First-principles data

HfNiSi (10-11) surface (space group R-3m, No. 166), 10.5 Å slab by HSE06 (remark: doubtful: it includes the strain energy of another functional's geometry) => surface energy per unit area 2.09 J m⁻²
Ir5Al6 (001) surface (space group Immm, No. 71), 12.7 Å slab by SevenNet-0 (machine-learned potential) => surface energy per unit area 1.64 J m⁻²